Simulation summary

According to scalar-relativistic Hartree-Fock, a neutral Se atom interacting with a neutral Ta atom in vacuum (lowest electronic state found, relative to the separate atoms) (remark: not checked against measurements; lacks spin-orbit coupling, which matters here) has an E_int at R = 1 Å of 198.0 eV, an E_int at R = 1.1 Å of 128.2 eV, an E_int at R = 1.2 Å of 83.73 eV, an E_int at R = 1.3 Å of 54.81 eV, an E_int at R = 1.4 Å of 35.69 eV and an E_int at R = 1.5 Å of 22.46 eV.